Calculated properties

According to PW6B95-D3(BJ)//ωB97X-D3(BJ), IrH(CO)$_{4}$ + N$_{2}$H$_{4}$ → Ir(NH$_{2}$NH)(CO)$_{4}$ + H$_{2}$ (gas-phase protonolysis) (remark: the same calculation in ωB97M-V missed its lab check on transition metals' reaction enthalpies; a species has a lower, rearranged form) has a ΔH$_{rxn}$ at 298 K of 100.6 kJ/mol. At the PW6B95-D3(BJ)//ωB97X-D3(BJ) level, the gas-phase ligand exchange Nb(CH3O)5 + Si2H6 → NbH(CH3O)4 + CH3OSiH2SiH3 (remark: not checked against measurements) shows a ΔH$_{rxn}$ at 298 K of 39.4 kJ/mol. At the ωB97M-V//PBE0-D3(BJ) level, the gas-phase reaction La(iPrCp)3 + H2O → La(iPrCp)2(OH) + iPrCpH (remark: not checked against measurements) shows an enthalpy of reaction at 298 K of 53.5 kJ/mol, a Δ$_{r}$G (298 K, 1 bar) of 34 kJ/mol, a Δ$_{r}$G (500 K, 1 bar) of 20 kJ/mol and a Δ$_{r}$G (700 K, 1 bar) of 6 kJ/mol. At the optB88-vdW//PBE0-D3(BJ) level, the gas-phase reaction Al(CH3CH(CH2)CH3)2(hfac) → Al(CH3CH(CH2)CH3)(hfac) + CH3CH(CH2)CH3 (hfac: hexafluoroacetylacetonate) (remark: not checked against measurements) shows an enthalpy of reaction at 298 K of 230.0 kJ/mol. At the r2SCAN-D4//ωB97X-D3(BJ) level, the gas-phase ligand-exchange reaction RhCl(CO)$_{2}$ + AlH$_{3}$ → RhH(CO)$_{2}$ + AlH$_{2}$Cl (remark: not checked against measurements) shows a ΔH$_{rxn}$ at 298 K of -71.1 kJ/mol. According to ωB97M(2)//PBE0-D3(BJ), the gas-phase reaction SbH2Br → SbH + HBr (remark: not checked against measurements) has an enthalpy of reaction at 298 K of 164.6 kJ/mol. According to r2SCAN-D4//PBE0-D3(BJ), the gas-phase reaction MoOCl3 + SiH4 → Mo(O)HCl2 + SiH3Cl (remark: not checked against measurements) has an enthalpy of reaction at 298 K of 16.1 kJ/mol. At the PBE0-D3(BJ)//ωB97X-D3(BJ) level, the gas-phase oxidative addition Rh(EtCp) + HCl → RhH(EtCp)Cl (remark: the same calculation in ωB97M-V missed its lab check on transition metals' reaction enthalpies) shows a ΔH$_{rxn}$ at 298 K of -202.2 kJ/mol. At the optB88-vdW//PBE0-D3(BJ) level, the gas-phase reaction Co(iPr-amd)2 → Co(CH3CH(CH3)NC(CH3)NCHCH3)(iPr-amd) + CH3 (iPr-amd: N,N'-diisopropylacetamidinate) (remark: not checked against measurements; a ground state's spin is unsure) shows an enthalpy of reaction at 298 K of 229.9 kJ/mol. According to ωB97M-V//PBE0-D3(BJ), the gas-phase reaction La(NMe2)3 + H2O → La(NMe2)2(OH) + HNMe2 (remark: not checked against measurements) has an enthalpy of reaction at 298 K of -75.4 kJ/mol, a Δ$_{r}$G (298 K, 1 bar) of -87 kJ/mol, a Δ$_{r}$G (500 K, 1 bar) of -96 kJ/mol and a Δ$_{r}$G (700 K, 1 bar) of -105 kJ/mol. According to PBE0-D3(BJ), the gas-phase reaction MoCp(allyl)(CO)2 + NH3 → Mo(allyl)(NH2)(CO)2 + CpH (remark: not checked against measurements) has an enthalpy of reaction at 298 K of 197.1 kJ/mol and an entropy change of the reaction at 298 K and 1 bar of 42 J/(mol K). At the r2SCAN-D4//ωB97X-D3(BJ) level, the gas-phase ligand-exchange reaction SnCl$_{4}$ + SiH$_{2}$I$_{2}$ → SnCl$_{3}$I + SiH$_{2}$ClI (remark: not checked against measurements) shows a ΔH$_{rxn}$ at 298 K of -35.9 kJ/mol.